Within MS-PBEl, hexagonal Rh<sub>3</sub>Y<sub>7</sub> in P6<sub>3</sub>mc, hexagonal is found to have an average DOS within approximately ±0.4 eV of the Fermi level of 1.057 states/eV per atom.